First-principles data

Formula, Symmetry, System, Functional, Remark, Result
orthorhombic NbHf2TiSi4, No. 47, +1.6% equibiaxial strain in (100), GGA-PBE, -, density of states within about 0.2 eV of the Fermi energy 0.539 states/eV per atom
tetragonal SnPbAu2Te4, No. 82, -, MS2, doubtful, density of states within about 0.2 eV of the Fermi energy 0.212 states/eV per atom
L12 tantalum trialuminide, -, lattice fixed to that of TaIr3, GGA-PBEsol, -, density of states within about 0.2 eV of the Fermi energy 0.518 states/eV per atom; average v_F 5.832 10⁵ m/s
VTe2 (vanadium ditelluride), -, 2D sheet, PW91, doubtful, density of states within about 0.2 eV of the Fermi energy 0.551 states/eV per atom; largest atomic spin magnetic moment 1.101 μB
NbMo3As4, Pm, +1% biaxial strain in the (001) plane, optB86b-vdW, -, density of states within about 0.2 eV of the Fermi energy 0.565 states/eV per atom
tetragonal InAuCa2O4, No. 123, lattice fixed to that of Ca2AuGaO4, LDA, -, density of states within about 0.2 eV of the Fermi energy 0.159 states/eV per atom
NbWO4, Cm, -, r²SCAN, -, density of states within about 0.2 eV of the Fermi energy 0.326 states/eV per atom
WMoGeSi3, P4mm, "+2% biaxial strain in the (001) plane, other dimensions held", LDA, -, density of states within about 0.2 eV of the Fermi energy 0.118 states/eV per atom; E_strained − E_unstrained 17.28 meV atom⁻¹; mean biaxial stress (tension positive) 9.825 GPa
cubic NbHf3N4, No. 221, -, r²SCAN, -, density of states within about 0.2 eV of the Fermi energy 0.386 states/eV per atom
cubic In (indium), No. 220, "(001) plane strained biaxially by -3%, remaining dimensions unchanged", GGA-PBEsol, "doubtful: the k-mesh, or the interpolation on it, may be too coarse", density of states within about 0.2 eV of the Fermi energy 0.454 states/eV per atom
monoclinic Cd2Ba3As4, No. 12, lattice fixed to that of Ba3Zn2As4, PBE+SOC, -, density of states within about 0.2 eV of the Fermi energy 0.100 states/eV per atom
orthorhombic WTa, No. 65, "uniaxial ε_[010] = +3%, ε_⊥ = 0", GGA-PBE, -, density of states within about 0.2 eV of the Fermi energy 0.763 states/eV per atom; average v_F 6.279 10⁵ m/s; E_strained − E_unstrained 15.86 meV atom⁻¹; axial stress under uniaxial loading (tensile positive) 9.598 GPa
hexagonal VMoS2Te2, No. 187, -, PBE+D3(BJ), -, density of states within about 0.2 eV of the Fermi energy 0.420 states/eV per atom; electron spin polarization in an energy window around E_F -32.84 %; largest atomic spin magnetic moment 0.656 μB
cubic AlZr, No. 221, lattice fixed to that of ZrRh, GGA-PBEsol, -, density of states within about 0.2 eV of the Fermi energy 1.024 states/eV per atom; average v_F 3.506 10⁵ m/s
gamma-Nb4N3, -, under +3.6% shear between [110] and [001], GGA-PBE, -, density of states within about 0.2 eV of the Fermi energy 0.400 states/eV per atom; E_strained − E_unstrained 4.701 meV atom⁻¹; τ 3.508 GPa
trigonal SnHgSe3, No. 156, under uniaxial strain of +2.4% in the [11-20] direction, PBEsol+D3(BJ), -, density of states within about 0.2 eV of the Fermi energy 0.506 states/eV per atom